Task: estimate the HSE06 hybrid DFT result for RuWVC [#187].
Answer: heat of formation -0.27 eV/atom

Q: What does SevenNet-0 (machine-learned potential) give for AuCuSb₄ [#43] (remark: doubtful: it relaxed to a cell whose proportions differ from the given one's by over 8%)?
A: The heat of formation is -0.01 eV/atom.

Task: estimate the r2SCAN meta-GGA result for Ni₂ReCa₂ [#12].
Answer: heat of formation 0.14 eV/atom

Q: What does DFT (PBEsol) give for Ti₆O [#65]?
A: The heat of formation is -0.86 eV/atom.

Task: estimate the rSCAN result for Au₂TaScCa [#119].
Answer: heat of formation -0.19 eV/atom

Task: estimate the DFT (PBEsol) result for In₅As₄Sb [#119].
Answer: heat of formation -0.16 eV/atom

Q: What does DFT-LDA give for ZnNiMg₂ [#225]?
A: The heat of formation is -0.11 eV/atom.

Task: estimate the WC result for LaCuSrSe₃ [#11] (remark: doubtful: it includes the strain energy of another functional's geometry).
Answer: heat of formation -1.61 eV/atom

Q: What does DFT (PBEsol) give for Zn₂SnCdTe₄ [#82]?
A: The heat of formation is -0.24 eV/atom.

Q: What does revTPSS give for SnTi₃ [#223] (remark: doubtful: it includes the strain energy of another functional's geometry)?
A: The heat of formation is -0.38 eV/atom.

Q: What does SevenNet-l3i5 (machine-learned potential) give for Nb2WMo4 [R3m]?
A: The heat of formation is -0.09 eV/atom.

Task: estimate the PET-OMat-S (machine-learned potential) result for Y4RuCo [I422].
Answer: heat of formation -0.22 eV/atom